Computed values

r2SCAN run on yttrium gold oxide (Y3AuO6) (P-1, no. 2), at 600 K finished: lattice thermal conductivity = 4.5 W/(m K), isotopically pure lattice thermal conductivity = 4.5 W/(m K), lattice thermal conductivity in 100 nm grains = 3.1 W/(m K), lattice thermal diffusivity = 1.6 mm²/s, isochoric heat capacity = 2.87 MJ/(m³ K), heat capacity weighted anharmonic linewidth percent of frequency = 4.9
r2SCAN run on silver copper vanadium selenide (AgCu2VSe4) (P-42m, no. 111), at 300 K finished: cubic forces at classical thermal displacements percent of harmonic = 21, four phonon percent of heat carrying phonons scattering = 18, tunnelling percent of conductivity = 2
r2SCAN run on zinc indium gallium oxide (ZnInGaO4) (Cmcm, no. 63) finished: rms displacement at 298 K (Ga, a) = 0.074 Å, rms displacement at 298 K (Ga, b) = 0.064 Å, rms displacement at 298 K (Ga, c) = 0.071 Å, rms displacement at 298 K (O, a) = 0.093 Å, rms displacement at 298 K (O, b) = 0.073 Å, rms displacement at 298 K (O, c) = 0.076 Å
HSE06 + SOC run on ordered Cd0.5Zn0.5O (P-4m2, no. 115) finished: undoped Seebeck coefficient with scattering by density of states (900 K) = -786 μV/K
PBEsol run on CrB-type MnB finished: resistivity at 300 K (a) = 19 μΩ cm, resistivity at 300 K (b) = 17 μΩ cm, resistivity at 300 K (c) = 22 μΩ cm [expt.: MnB (Pnma): resistivity 57 μΩ cm (293 K)]
HSE06 + SOC run on K2ZnSi2O6 (C222_1, no. 20), CB electrons finished: highest power factor over relaxation time (300 K) = 2.8 ×10¹⁰ W/(m K² s), highest power factor over relaxation time (600 K) = 7.8 ×10¹⁰ W/(m K² s), highest power factor over relaxation time (900 K) = 15 ×10¹⁰ W/(m K² s)
HSE06 + SOC run on In3AlSb4 (I-42m), holes finished: highest power factor over relaxation time (with a coefficient of at least 100 microvolt per K, 900 K) = 27 ×10¹⁰ W/(m K² s)
r2SCAN run on samsonite (Ag4MnSb2S6) finished: highest phonon frequency = 344 cm-1, mean phonon frequency = 155 cm-1, Debye temperature of the mean phonon frequency = 297 K, widest phonon gap = 14 cm-1, zero point energy = 28.8 meV/atom, isochoric specific heat at 298 K = 0.330 J/(g K)